4H-SiC (space group P6_3mc), Be substitutional on C (BeC), 4H, C k site, +4 charge state, off-center Be, resembling a vacancy–interstitial pair | DFT (PBEsol) (remark: from a small supercell, whose images affect the defect strongly) | d(Be–C) for the 3 closest C neighboring Be or its starting site 1.82 Å | spring constant for stretching between beryllium and each of the 3 closest carbon atoms adjacent to it or to its initial position 5.0 eV/Å² | d(Be–Si) for the 3 closest Si neighboring Be or its starting site 2.31 Å | spring constant for stretching between beryllium and each of the 3 closest silicon atoms adjacent to it or to its initial position 4.8 eV/Å² | d(Be–Si) for the 4th–5th nearest Si atoms among those neighbouring Be or its original site 2.33 Å | Be–Si bond-stretching force constant (4th to 5th closest Si atoms among the neighbours of Be and of its original site) 3.7 eV/Å²